Calculated properties

With HSE03, we obtain for KGaF4 (I-4m2) a calculated band-gap energy of 7.2 eV. With HSE03, we obtain for SrGeSe$_{3}$ (R32, No. 155) a calculated band-gap energy of 0.0 eV.